Calculated properties

MnFe$_2$CoNi$_2$ (space group P4/mmm)
functional: SOGGA
magnetic moment: 1.3 Bohr magnetons per atom

Pb$_3$SnSe$_3$Te (space group Amm2), neutral selenium vacancy (next to 4 Pb and 2 Sn), 32-atom cell, from the pure elements
functional: PET-OMat-S (machine-learned potential)
defect formation enthalpy ΔH$_f$: 2.0 eV

Pb4SnS4Se (space group Imm2), (010) surface, 5.9 Å film
functional: HISS+SOC
E$_{vac}$ − E$_{VBM}$: 4.9 eV

PtNi2CuAl4 (space group P4mm), Ge substituting for Al (next to 6 Al and 8 Ni), 1 in 16
functional: HSE06 hybrid DFT
DOS near E$_F$ (about ±0.4 eV): 0.253 states/eV per atom

chalcopyrite-type CuPN$_2$, beryllium on the copper site, 1 in 8
functional: SevenNet-l3i5+D3(BJ) (machine-learned potential)
substitution energy E$_{sub}$: -1.4 eV

L12 TiCo3 (space group Pm-3m), Pt substituting for Co, 1 in 24
functional: SevenNet-0 (machine-learned potential)
substitution energy E$_{sub}$: -0.8 eV

Zr$_5$TiN$_6$ (space group P$\bar{3}$m1), neutral nitrogen vacancy (site 2 of 3), 36-atom cell, from the pure elements
functional: r2SCAN-L
remark: doubtful: it includes the strain energy of another functional's geometry
defect formation enthalpy ΔH$_f$: 3.1 eV

AgZnGaS$_3$(010) (space group Cm), 9.5 Å film
functional: SevenNet-0 (machine-learned potential)
surface energy σ: 0.3 J/m2

HgN$_2$ (space group C2/m), indium on the mercury site, 1 in 12
functional: HSE06 hybrid DFT
calculated largest energy gap near the Fermi level: 0.527 eV
calculated electronic gap between occupied and empty levels: 0.000 eV

Ga$_3$Al$_5$P$_4$As$_4$ (space group P1), silicon on the gallium site (site 3 of 3), 1 in 6
functional: HSE06 hybrid DFT
calculated largest energy gap near the Fermi level: 1.673 eV
calculated electronic gap between occupied and empty levels: 0.000 eV

YInO$_3$ (yttrium indium oxide) (space group Pnma), (100) face, 5.8 Å film
functional: HISS
E$_{vac}$ − E$_{CBM}$: 3.0 eV

FrNbF$_6$ (space group R$\bar{3}$)
functional: PET-MAD-S 1.6 (machine-learned potential)
bulk modulus B$_0$: 16 GPa

CuHg$_2$InS$_4$ (space group Pmn2$_1$), zinc on the copper site, 1 in 4
functional: r2SCAN+rVV10
substitution energy E$_{sub}$: -0.2 eV

Nb$_3$V$_3$Pt$_2$ (space group R32)
functional: MACE-MPA-0 (machine-learned potential)
VRH shear modulus G: 73.75 GPa
isotropic Young's modulus in the Voigt–Reuss–Hill (VRH) scheme: 197.2 GPa
C$_{11}$: 294.4 GPa
C$_{12}$: 150.7 GPa
C$_{13}$: 160.4 GPa
C$_{33}$: 284.8 GPa

ScAu, (110) film, about 14 Å thick, with Mn for the outermost Sc
functional: MS-PBEl
work function Φ: 4.0 eV

CaPt$_3$B (space group P4mm), sulfur on the boron site, 1 in 8
functional: DFT (PBEsol)
DOS near E$_F$ (about ±0.4 eV): 0.316 states/eV per atom

MgIr2Sn2 (space group P-3m1)
functional: r2SCAN+SOC
DOS near E$_F$ (about ±0.2 eV): 0.404 states/eV per atom

TaPtSe$_3$Te (space group Cm), 2D sheet, 2 layers
functional: r2SCAN+D3(BJ)
DOS near E$_F$ (about ±0.2 eV): 0.562 states/eV per atom

Sc$_2$Ga$_2$AlN$_5$ (space group C2/m), neutral scandium antisite on the gallium site, 30-atom cell
functional: HSE06 hybrid DFT
calculated largest energy gap near the Fermi level: 2.557 eV
calculated electronic gap between occupied and empty levels: 2.557 eV

MgMoPd$_6$ (space group P4/mmm), neutral molybdenum antisite on the palladium site (next to 2 Mg, 2 Mo and 8 Pd), 32-atom cell
functional: mTASK
DOS near E$_F$ (about ±0.4 eV): 0.529 states/eV per atom

SrY$_4$In$_5$ (space group P4/mmm)
functional: HSE06 hybrid DFT
remark: doubtful: it includes the strain energy of another functional's geometry
enthalpy of formation: -0.6 eV/atom

Hf$_3$Zr$_2$Ge$_3$ (space group P6$_3$/mcm), tantalum on the zirconium site, 1 in 8
functional: optB86b-vdW
remark: doubtful: it includes the strain energy of another functional's geometry
substitution energy E$_{sub}$: 0.6 eV

CoAgCu6 (space group P4/mmm)
functional: r2SCAN meta-GGA
DOS near E$_F$ (about ±0.4 eV): 0.355 states/eV per atom
degree of spin polarisation around E$_F$: -20.38 %
maximum local spin moment: 1.829 μB

BaYbLuNiO5 (space group Imm2)
functional: HSE06 hybrid DFT
remark: doubtful: the pseudopotential, basis or grid may have caused an error
volumetric mass density: 8.754 g/cm^3
average nearest-neighbor distance: 2.183 Å
lattice parameter along the a axis: 3.735 Å
unit cell dimension b: 5.673 Å
cell length c: 11.17 Å
mean nearest-neighbour (NN) distance of ytterbium for a coordination number of 7: 2.306 Å